Calculated properties

* bare (001) surface of C54-TiSi<sub>2</sub>, C atom (bonded to H and 2 C, and to Ti of the surface) of intact adsorbed pyridine, areal coverage of 0.64 per square nanometer: r²SCAN ΔSCF on r²SCAN+rVV10 geometries (remark: its lab check passed, but had no case like this; the thin slab distorts; the surface is metastable, as it has a lower form) C 1s binding energy (referenced to the Fermi level, calibrated to one measured line) 283.99 eV
* a-HfO<sub>2</sub> with an OH site density of 6.7 sites/nm², HCOOH adsorbed, cell footprint 1.19 nm², gas pressure set to 10 Pa: transition-state theory on rev-vdW-DF2//r²SCAN+rVV10 (remark: not checked against measurements; one patch of a glass that a learned potential made) log10 θ<sub>eq</sub> of the intact molecule at 250 °C, neglecting reactions -3.0
* amorphous mixed oxide of indium, gallium and zinc in the atomic proportions 1:1:2, In atom (neighbours O at 2.14, 2.16, 2.17, 2.23, 2.28 and 2.31 Å; nearest metal Zn at 2.79 Å; 3.24 Å from the defect) at interstitial H (charge +1; as a hydroxyl; nearest metals Zn at 2.3 Å, Ga at 2.4 Å, Ga at 2.7 Å, Zn at 2.9 Å and Zn at 3.1 Å): LAK on r²SCAN geometries (remark: such values missed their lab check, which had only other elements; a learned potential made the glass; includes a lasting rearrangement of the glass) ¹¹⁵In quadrupole coupling C_Q (eQV_zz/h) -111 MHz, asymmetry η<sub>Q</sub> of the quadrupole coupling tensor 0.67
* substitutional nitrogen (N_O) with additional hydrogen near the a-HfO<sub>2</sub>/a-In<sub>3</sub>GaZn<sub>2</sub>O<sub>8</sub> heterointerface, 6.4 Å deep in a-In<sub>3</sub>GaZn<sub>2</sub>O<sub>8</sub>, measured from interface 1: HSE06 (remark: one site in one model; a metastable level; the glass itself may hold the carrier; the passivant doesn't stay bonded at the defect; includes a wider rearrangement of the stack; this method missed its lab check) (+3/+2) charge transition level above the a-In<sub>3</sub>GaZn<sub>2</sub>O<sub>8</sub> VBM 2.00 eV, (+2/+1) charge transition level above the a-In<sub>3</sub>GaZn<sub>2</sub>O<sub>8</sub> VBM 1.88 eV
* reaction Al(Me-amd)* → Al* + Me-amd* on Al-terminated θ-CuAl2(001) precovered with 10.9 Al per nm², 1.46 nm² cell, Me-amd: N,N'-dimethylacetamidinate: rev-vdW-DF2 (remark: the saddle has no imaginary mode on a rigid slab; the surface itself rearranges) Al-N separation at the saddle point for the dissociating bond 2.90 Å, net QTAIM charge on the adsorbate in the transition state -0.97 e, zero-point vibrational energy correction to the forward reaction barrier -0.06 eV
* aqueous-phase attack of the OH⁻ ion that cleaves the Si–N bond of Si(NHSiH<sub>3</sub>)<sub>2</sub>(NH<sub>2</sub>)-NHSiH<sub>3</sub> (a cluster representing silicon nitride), microsolvated by 3 extra waters, 1 mol/L etchant, associative route: ωB97M-V/SMD//B3LYP-D4 (remark: this method missed its lab check; ωB97M-V's Si-N barriers are far below those from measured etch rates) gas-phase electronic energy component of the Gibbs free energy of activation at 25 °C -80.5 kJ/mol, contribution of implicit solvation to the free energy of activation at 25 °C 57.7 kJ/mol, ZPE correction to the activation free energy at 25 °C 13.5 kJ/mol, thermal enthalpy part of the Gibbs energy barrier at 25 °C -7.1 kJ/mol, entropy correction (-TΔS) to the Gibbs activation energy at 25 °C 71.6 kJ/mol
* Al-doped monoclinic HfO<sub>2</sub> (P21/c) with Al on 12.5% of cation sites and charge-compensating vacancies on 3.12% of O sites, cell and ions relaxed to zero stress, single Hf<sub>28</sub>Al<sub>4</sub>O<sub>62</sub> SQS cell: r²SCAN+rVV10 (remark: not checked against measurements; a more distorted form of the stress-free polar phase is lower) ΔE relative to the polar Pca2_1 phase -52.9 meV per formula unit
* wz-Ga<sub>0.75</sub>Sc<sub>0.25</sub>N with a cation-site Al concentration of 50%, no applied stress, one SQS realization with cell contents Al<sub>24</sub>Sc<sub>12</sub>Ga<sub>12</sub>N<sub>48</sub>, uniformly poled (one domain): r²SCAN+rVV10 frozen-ion piezoelectric constant e33 -0.64 C/m2, internal-strain contribution to the piezoelectric constant e33 2.64 C/m2, clamped-ion elastic constant C33 388 GPa
* a-Si<sub>3</sub>N<sub>4</sub> slab terminated by NH<sub>2</sub> (4.3 nm⁻²) and NH (4.3 nm⁻²), reaction N-H* + Ru(tmm)(CO)3 → N-Ru(CO)3(tmm·H)* (Ru(tmm)(CO)3 = tricarbonyl(trimethylenemethane)ruthenium) at a full inhibitor layer of trichloro(propyl)silane (bound by Si(nPr)Cl3 + H* → SiC3H7Cl2* + HCl; 2.6 per nm²), less one molecule per cell,, cell footprint 1.16 nm²: rev-vdW-DF2//r²SCAN+rVV10 (remark: not checked against measurements; its edge-sharing tetrahedra may be unusually reactive; one patch of a glass that a learned potential made; the slab has a lower form) ΔE<sub>rxn</sub> (separated reactants → adsorbed products) 0.95 eV
* LiPdAl<sub>2</sub> (Fm-3m, cubic), r2SCAN-optimized geometry: r2SCAN specific Sharvin conductance, (001) plane 0.669 ×10¹⁵ S/m², specific Sharvin conductance, (110) plane 0.681 ×10¹⁵ S/m², specific Sharvin conductance, (111) plane 0.725 ×10¹⁵ S/m²
* wurtzite cadmium selenide, substitutional P impurity at the Se site (PSe): HSE06 (remark: a lower state may be missing; a further charge may be stable; not checked against measurements) q<sub>min</sub> (lowest stable charge state) -1 e
* gas-phase ligand-exchange reaction Al(CH<sub>3</sub>)<sub>2</sub>Cl + AlI<sub>3</sub> → Al(CH<sub>3</sub>)<sub>2</sub>I + AlClI<sub>2</sub>: ωB97X-D3(BJ) ΔS of reaction at 1 bar and 298 K 11.6 J/(mol K), ΔZPE_rxn 0.3 kJ/mol
* Cl-passivated Si(111) (one Cl per top-layer Si) after substitution of F for Cl at 7.8 nm⁻², recoil ejection of SiF from the surface, T = 0 K, supercell area 1.15 nm², outward normal recoil of the whole SiF species, with its Si atom 1.61 Å deeper than the topmost atom and 3 Si–Si bonds to the surface: r2SCAN mean length of its Si-Si bonds to the surface (before the kick) 2.34 Å, Si-F bond length within the group (before the kick) 1.61 Å, sum of Bader charges over the group's atoms prior to recoil -0.06 e
* clean molybdenum (110) surface, triethylaluminium adsorbed, cell footprint 1.12 nm²: r²SCAN+rVV10 change in the cell's dipole moment on adsorption (positive if its positive end points outward) 0.51 e Å, work function change upon adsorption -0.86 eV, zero-point vibrational energy correction to E<sub>ads</sub> -0.06 eV, adsorption entropy ΔS<sub>ads</sub> at 250 °C and 1 bar, harmonic approximation -225 J/(mol K)
* two-atom system of uncharged H and Kr in free space, lowest-lying state found, taken as positive with the positive pole at Kr: scalar-relativistic r²SCAN electric dipole moment at an internuclear distance of 0.05 Å 0.65 D, electric dipole moment at an internuclear distance of 0.07 Å 0.65 D, electric dipole moment at an internuclear distance of 0.1 Å 0.60 D, electric dipole moment at an internuclear distance of 0.125 Å 0.66 D, electric dipole moment at an internuclear distance of 0.15 Å 0.79 D, electric dipole moment at an internuclear distance of 0.2 Å 1.00 D
* Pt<sub>5</sub>Al<sub>3</sub> (Pbam, orthorhombic): r²SCAN+rVV10//rev-vdW-DF2 (remark: not checked against measurements) Δ<sub>f</sub>G at T = 200 °C within the harmonic approximation -0.942 eV per atom, Δ<sub>f</sub>G at T = 300 °C within the harmonic approximation -0.942 eV per atom, Δ<sub>f</sub>G at T = 400 °C within the harmonic approximation -0.941 eV per atom
* adsorbate-free W(110), surface W atom (bonded to 10 W, and to 2 N of the adsorbate; level with the adsorbate-free surface's top heavy atom; one of 2 alike) beside intact adsorbed N2, areal coverage of 0.88 per square nanometer: r²SCAN ΔSCF on r²SCAN+rVV10 geometries (remark: its lab check passed, but had no case like this) W 4f7/2 binding energy (referenced to the Fermi level, calibrated to one measured line) 31.52 eV, W 4f7/2 core-level shift with respect to the substrate line 0.13 eV, W 4f7/2 initial-state shift vs. the substrate line 0.29 eV, final-state component of the W 4f7/2 CLS (referenced to the substrate line) -0.16 eV
* NiAl (CsCl-type) Σ9[1-10](221) STGB with P on Al sites, solute coverage 1.35 atoms/nm²: RPBE (remark: not checked against measurements; a lower structure may exist) lowest segregation energy relative to the same kind of site in bulk NiAl (negative if bound) -0.93 eV
* Al(N(CH3)2)2Cp adsorbed on Al-terminated Al3Ta(110): detailed balance with unit sticking on optB88-vdW//rev-vdW-DF2 (remark: the same calculation in rev-vdW-DF2 missed its lab check on binding energies) log10 k<sub>des</sub> (s⁻¹) at 200 °C -10.7, log10 k<sub>des</sub> (s⁻¹) at 300 °C -5.2, log10 k<sub>des</sub> (s⁻¹) at 400 °C -1.3
* the reaction Ti(C2H5)Cl3* → Ti(C2H4)Cl3* + H* on Al-terminated γ-TiAl(110): r²SCAN+rVV10//rev-vdW-DF2 (remark: the same calculation in rev-vdW-DF2 missed its lab check; the slab's lower magnetic state isn't used; further bonds break past the saddle) energy barrier for the surface reaction from the adsorbed initial state 0.91 eV
* amorphous Ga-Zn oxide (Ga:Zn = 1:1), Zn atom (neighbours O at 1.85, 1.97 and 1.97 Å; nearest metal Ga at 2.71 Å; 2.04 Å from the defect) at an O vacancy (charge +1; the missing O was bonded to 1 Ga and 2 Zn; nearest metals Ga at 1.7 Å, Zn at 2.0 Å, Zn at 2.1 Å, Zn at 2.9 Å and Zn at 3.8 Å): r2SCAN (remark: not checked against measurements; a learned potential made the glass; the isotropic part lacks core polarization; this form is never the stable one in HSE06) isotropic HFCC of ⁶⁷Zn 28.2 MHz, smallest-magnitude principal value of the ⁶⁷Zn hyperfine tensor 22.9 MHz, ⁶⁷Zn hyperfine tensor eigenvalue of second-largest magnitude 25.8 MHz, zinc-67 principal hyperfine parameter A of largest magnitude 35.9 MHz
* HfB2 (P6/mmm), slip by 1/3[11-2-3] on (01-11), between atomic planes 1.43 Å apart: LDA on r²SCAN geometries (remark: not checked against measurements) unstable stacking fault energy γ<sub>usf</sub> with relaxation only normal to the slip plane 4650 mJ/m²
* α-cristobalite SiO<sub>2</sub> (101) with silanol number α<sub>OH</sub> = 4.9 nm⁻² (single silanols), surface O atom (bonded to Si, and to Hf of the adsorbate; 0.4 Å below the adsorbate-free surface's top heavy atom) beside the adsorbed product of the step O-HfCl3* + MeNH2 → O-HfCl2(NHMe)* + HCl (earlier: HfCl4 binds at O-H and loses Cl as HCl), areal coverage of 0.61 per square nanometer: r²SCAN ΔSCF on r²SCAN+rVV10 geometries (remark: its lab check passed, but had no case like this; the product may have lower forms) E<sub>B</sub>(O 1s) (adsorbate-free surface E<sub>vac</sub> = 0, calibrated to one experimental line) 537.10 eV, O 1s core-level shift with respect to the substrate line -0.88 eV, O 1s initial-state shift vs. the substrate line -0.23 eV, final-state component of the O 1s CLS (referenced to the substrate line) -0.65 eV
* bimolecular oxidative-addition reaction between Ru(CO)<sub>4</sub>(g) and NH<sub>3</sub>(g) producing RuH(NH<sub>2</sub>)(CO)<sub>4</sub>(g): r²SCAN-D4//ωB97X-D3(BJ) (remark: the same calculation in ωB97M-V missed its lab check on activation energies) enthalpy barrier at 298 K with respect to the free reactants on the singlet potential energy surface 70.0 kJ/mol
* a-InGaZnO<sub>4</sub> (low density, 5.24 g/cc), H atom (neighbours Zn at 1.55 Å (which has 2 O); nearest O at 2.74 and 2.77 Å) at an O vacancy holding one H (charge 0; as H on metal; the missing O was bonded to 1 In, 1 Ga and 1 Zn; nearest metals Zn at 2.1 Å, Ga at 2.2 Å, In at 2.3 Å, Zn at 2.8 Å and In at 3.0 Å): LAK on r²SCAN geometries (remark: a learned potential made the glass; this form is never the stable one in HSE06) atomic s spin population ρ<sub>s</sub> in the PAW sphere 0.017 electrons
* intermediate in the aqueous oxidation of the Si-Si bond of SiH2(OH)-Si(SiH3)3 (a cluster model of silicon) by peracetic acid, 3 further explicit waters, etchant at 1 mol/L, multistep oxidation; at this point: adduct: ωB97M-V/SMD//B3LYP-D4 Si-Si Wiberg bond order (bond to the leaving group) 0.84, intrinsic atomic orbital (IAO) charge on the Si center 0.97 e, charge of the departing Si atom in the intrinsic atomic orbital basis -0.24 e
* gas-phase reaction e + P(CF<sub>3</sub>)<sub>2</sub> → CF<sub>3</sub>⁺ + P(CF<sub>3</sub>) + 2e: ωB97M-V//ωB97X-D3(BJ) (remark: not checked against measurements) thermodynamic threshold (T = 0 K) 11.79 eV
* polar orthorhombic (Pca21) HfO<sub>2</sub> with Sr on 3.12% of the cation sites and compensating vacancies on 1.56% of the O sites, in-plane lattice fixed to the polar phase's (001) plane at +1% biaxial strain, most stable orientation of this phase, one Hf<sub>31</sub>SrO<sub>63</sub> special quasirandom structure: r2SCAN (remark: not checked against measurements) energy relative to the polar orthorhombic Pca2_1 film -5.7 meV per formula unit
* SiO<sub>2</sub>/4H-SiC structure (polar faces) after nitridation, Si atom (bonded to 4 C at 1.88 to 1.94 Å; 2.1 Å from the defect's centre; 3.1 Å into the 4H-SiC from the interface at the Si face (0001) of 4H-SiC) at interstitial H (charge +1; 4.5 Å into the 4H-SiC from the interface at the Si face (0001) of 4H-SiC) in a stack: PBEsol ΔSCF on HSE06 geometries (remark: atoms' shifts narrowly missed their lab check; one small model of the interface; the frozen core made Si's shifts 12% too large in test molecules) Si 2p XPS chemical shift from the mean binding energy in the defect-free 4H-SiC interior 0.78 eV, initial-state component of the Si 2p binding-energy shift, referenced to the average peak position inside pristine 4H-SiC 0.83 eV, screening term in ΔE<sub>B</sub>(Si 2p), with the mean line inside the defect-free 4H-SiC taken as zero -0.05 eV
* gas-phase dissociation Ag(Me-amd)⁺ → Ag⁺ + Me-amd, Me-amd: N,N'-dimethylacetamidinato: ωB97M-V//ωB97X-D3(BJ) (remark: not checked against measurements) D(0 K) 2.69 eV
* gas-phase reaction ZrCp2I2 → ZrCp2I + I: a collision-limit estimate on ωB97M(2)//PBE0-D3(BJ) (remark: not checked against measurements) upper-limit estimate of log10(k<sub>∞</sub> / s⁻¹) at T = 200 °C -15.1, upper-limit estimate of log10(k<sub>∞</sub> / s⁻¹) at T = 300 °C -9.5, upper-limit estimate of log10(k<sub>∞</sub> / s⁻¹) at T = 400 °C -5.6
* reaction SnCl<sub>4</sub>(g) + Si<sub>2</sub>H<sub>6</sub>(g) → Sn(SiH<sub>3</sub>)Cl<sub>3</sub>(g) + SiH<sub>3</sub>Cl(g): PBE0-D3(BJ)//ωB97X-D3(BJ) (remark: not checked against measurements) enthalpy change from reactants to products at 298 K -55.0 kJ/mol